At the HSE06 hybrid DFT level, In2SnS5 [P1] shows a calculated band gap of 2.50 eV.
According to DFT-LDA, YClBr₂ [C2/m] (biaxially strained by +0.75% in the (001) plane) has a volume of 31.7 Å³/atom.